First-principles data

The P_{Si}-B_{Si} complex in α-quartz silicon(IV) oxide (charge +1, spin 1/2, about C1 symmetry, nucleus: O with 1 B at 1.47 Å and 1 Si at 1.67 Å, with the most spin) was studied in r2SCAN on HSE06 geometries (remark: in a test radical the isotropic part was over 25% off the all-electron value), where its isotropic ¹⁷O hyperfine coupling a equals -59.3 MHz and its axial ¹⁷O hyperfine coupling b (A∥ = a + 2b) equals -70.4 MHz.

Within DFT-HSE06, Mg on Zr's site in monoclinic ZrO2 (space group P21/c) (charge -1, spin 1/2, about C1 symmetry, nucleus: O with 2 Zr at 1.99 to 2.02 Å and 1 Mg at 2.14 Å, 2.76 Å from the atom with the most spin) (remark: this charge is never the stable one) is found to have an isotropic ¹⁷O hyperfine coupling a of -3.50 MHz, an axial ¹⁷O hyperfine coupling b (A∥ = a + 2b) of -4.04 MHz, a quadrupole coupling eQVzz/h of ¹⁷O of 1.09 MHz, a field-gradient asymmetry η of 0.15, a net spin on the atom (in its Voronoi cell) of 0.021 electrons and a net s spin on the atom (in its PAW sphere) of 0.001 electrons.

Re on Ga's site in InGaZnO4 (space group P2/m) (Ga and Zn ordered in rows, charge +3, spin 1/2, about Cs symmetry, nucleus: O with 1 Re at 1.79 Å, 1 Ga at 2.07 Å and 1 Zn at 2.22 Å, 1.79 Å from the atom with the most spin, mean of 2 alike) was studied in DFT-HSE06, where its isotropic ¹⁷O hyperfine coupling a equals -1.97 MHz, its axial ¹⁷O hyperfine coupling b (A∥ = a + 2b) equals -6.19 MHz, its quadrupole coupling eQVzz/h of ¹⁷O equals 3.33 MHz, its field-gradient asymmetry η equals 0.89, its net spin on the atom (in its Voronoi cell) equals 0.027 electrons and its net p spin on the atom (in its PAW sphere) equals 0.009 electrons.

The point defect Nᵢ in corundum (aluminium oxide) (charge +1, spin 1, about C1 symmetry, nucleus: O with 4 Al at 1.84 to 2.01 Å, 2.57 Å from the atom with the most spin) was studied in DFT-HSE06 (remark: a lower, rearranged state exists; the ground state is unsure), where its isotropic ¹⁷O hyperfine coupling a equals -6.69 MHz, its axial ¹⁷O hyperfine coupling b (A∥ = a + 2b) equals -3.21 MHz, its quadrupole coupling eQVzz/h of ¹⁷O equals 2.67 MHz, its field-gradient asymmetry η equals 0.18, its net spin on the atom (in its Voronoi cell) equals 0.033 electrons and its net s spin on the atom (in its PAW sphere) equals 0.002 electrons.